According to hybrid DFT (HSE06), Cu₃Rh₂Pt (P3m1, #156) has a mean atomic volume of 13.2 Å³ per atom. According to hybrid DFT (HSE06), CdSe (P4₂/mnm, #136) has a calculated minimum direct band gap of 1.675 eV. As measured, CdSe (hexagonal, P63mc) has a band gap of 1.74 eV. According to rev-vdW-DF2, Ba₄SrTe₅ (R3̄m, #166) has an average electron effective mass of 0.30 m₀. According to DFT (PBEsol), PbBiO₂F (P2₁/m, #11) (+1.5% uniaxial strain along [001], other dimensions held) (remark: without LO-TO splitting) has a top zone-centre optical mode of 461 cm-1.